r2SCAN meta-GGA gives Si1 Ta1 [C2/c] a computed energy gap of 0.00 eV.